Computed values

crystal & system & theory & remark & result \\
\hline
As in place of one Si atom 0.6 Å below the Si-terminated C54-TiSi2(111) surface & axes a < b < c & rev-vdW-DF2 & this method missed its lab check on pure metals; the clean surface is partly reconstructed & substitutional impurity formation energy (μ_As set by gaseous AsH$_3$ minus 3/2 H$_2$, μ_Si by bulk solid Si) -1.44 eV; E$_{segr}$ from a like site at 4.4 Å depth to this site (negative if exothermic) -0.71 eV \\
amorphous Ni$_{60}$Nb$_{40}$ with one Nb atom replaced by Ir & averaged over sites & DFT (r2SCAN) & not checked against measurements; a learned potential made the glass; only 2 sites gave a value & energy of substitution with Ir and Nb chemical potentials taken from the bulk elements -0.53 eV \\
Zn substituting for one Si atom at a depth of 0.6 Å in Co/Si-terminated CoSi(100) & - & BEEF-vdW on rescaled rev-vdW-DF2 geometries & the same calculation in rev-vdW-DF2 missed its lab check on pure metals; the clean slab may be magnetic & Zn_Si defect formation energy with chemical potentials from solid Zn and solid Si 0.98 eV \\
Si-terminated tetragonal MoSi$_2$(112) surface with one Si atom at 4.4 Å depth replaced by S & - & rev-vdW-DF2 & this method missed its lab check on pure metals & substitution energy of S for Si (S referenced to gas-phase H$_2$S minus H$_2$, Si to solid Si) 0.70 eV \\
F substituting for one Pd atom at a depth of 2.3 Å in Pd(111) & - & rev-vdW-DF2 & this method missed its lab check on pure metals & ΔE for host + HF(g) → host with F replacing one Pd + ½ H$_2$(g) + Pd(s) 2.71 eV; E$_{segr}$ from a like site at 4.5 Å depth to this site (negative if exothermic) 0.00 eV \\
H in place of one Al atom 4.4 Å below the Al/Ir-terminated IrAl(110) surface & H sits at the side of the vacancy, whose formation is included & rev-vdW-DF2 & this method missed its lab check on pure metals & substitution energy (H taken from gaseous ½ H2, Al returned to solid Al) 2.80 eV \\
amorphous TiN with one Ti atom replaced by Al & averaged over sites & DFT (r2SCAN) & not checked against measurements; a learned potential made the glass & energy of substitution with Al and Ti chemical potentials taken from the bulk elements 1.39 eV \\
Al/Ni-terminated NiAl(110) with one Al atom 2.1 Å below the surface replaced by B & - & RPBE on rescaled rev-vdW-DF2 geometries & the same calculation in rev-vdW-DF2 missed its lab check on pure metals & substitutional impurity formation energy (μ_B set by gaseous BH$_3$ minus 3/2 H$_2$, μ_Al by bulk solid Al) 1.07 eV; E$_{segr}$ from a like site at 4.2 Å depth to this site (negative if exothermic) -0.24 eV \\
N in place of one Ir atom 0.8 Å below the Si-terminated IrSi(011) surface & axes b < a < c, N relaxes off the site & r2SCAN+rVV10 on rescaled rev-vdW-DF2 geometries & the same calculation in rev-vdW-DF2 missed its lab check on pure metals; run without spin, though it may be magnetic & substitutional impurity formation energy (μ_N set by gaseous NH$_3$ minus 3/2 H$_2$, μ_Ir by bulk solid Ir) 2.70 eV \\
Pt substituting for one Rh atom at a depth of 4.3 Å in Al/Rh-terminated RhAl(110) & - & RPBE on rescaled rev-vdW-DF2 geometries & the same calculation in rev-vdW-DF2 missed its lab check on pure metals & Pt_Rh defect formation energy with chemical potentials from solid Pt and solid Rh 0.29 eV \\
Al in place of one Co atom 4.1 Å below the Al/Co-terminated CoAl(110) surface & - & r2SCAN+rVV10 on rescaled rev-vdW-DF2 geometries & the same calculation in rev-vdW-DF2 missed its lab check on pure metals; the slab may have a lower magnetic state & substitution energy of Al for Co relative to solid Al and ferromagnetic bulk Co 1.74 eV \\
Ge in place of one Si atom 1.9 Å below the Si-terminated TaSi2(10-12) surface & - & rev-vdW-DF2 & this method missed its lab check on pure metals & Ge_Si defect formation energy with chemical potentials from solid Ge and solid Si 0.52 eV; E$_{segr}$ from a like site at 4.2 Å depth to this site (negative if exothermic) 0.06 eV \\